compound  space group  system  theory  energy above hull after full Li removal [meV/atom]
LiCoP3O9  P212121  element: Li  r²SCAN+U  18
Li2V(PO4)F2  P-1  element: Li  r²SCAN+U  51
Mn2LiAsO6  #1  element: Li  r²SCAN+U  107